## BaTi3N4 (P4/nmm)
DFT (r2SCAN) results
shear modulus: 68 GPa
Young's modulus: 177 GPa

## Ca2Y2O5 (C2/m)
DFT (r2SCAN) results
density: 4.33 g/cm³
energy above competing phases: 94 meV/atom
cohesive energy: 6.44 eV/atom

## SrMg5Ge3 (Pnma)
DFT (r2SCAN) results
theoretical least direct gap: 0.29 eV

## NiHf2O5 (Cc)
r²SCAN+U results
formation energy: -3.15 eV per atom

## CsNa2LaBi2 (Pmmn)
DFT (r2SCAN) results
density: 4.99 g/cm³
cohesive energy: 2.63 eV/atom

## Ni5Zn(11-20) surface (P-62m)
DFT (r2SCAN) results
surface energy: 2.00 J/m²

## ZrTi2Ni3As (Pmm2)
DFT (r2SCAN) results
theoretical band gap: 0.00 eV

## SrLaFeTcO6 (P4/mmm)
r²SCAN+U results
net magnetic moment: 0.00 μB per atom

## NiCr2ZrO6 (P2/c)
r²SCAN+U results
largest atomic moment: 2.40 μB
magnetisation: 0.00 T
lead of parallel spins over the best other order: -28 meV per magnetic atom

## Ni2TeS2 (P-1)
r²SCAN+rVV10 results
volume: 17.3 Å³ per atom

## rhombohedral gallium fluoride(10-14) surface
DFT (r2SCAN) results
surface energy: 0.92 J/m²

## Sr3WP4 (Pbca)
DFT (r2SCAN) results
density: 4.29 g/cm³
energy above competing phases: 32 meV/atom
cohesive energy: 4.37 eV/atom

## MgSc2Te4 (C2/m)
r²SCAN+rVV10 results
formation energy: -1.33 eV per atom

## InNbTe3 (P-1)
r²SCAN+rVV10 results
remark: the magnetic order is undecided
net magnetic moment: 0.08 μB per atom

## Ge3MoN4 (P-6m2)
DFT (r2SCAN) results
formation energy: -0.15 eV per atom

## RhZrSbSe5 (Pm)
r²SCAN+rVV10 results
density: 6.48 g/cm³
energy above competing phases: 51 meV/atom
cohesive energy: 4.35 eV/atom
states at Fermi level: 0.18 per eV per atom